GGA-PBEsol run on KAlSi (P63/mmc) (remark: doubtful) finished: static dielectric constant κ = 18.2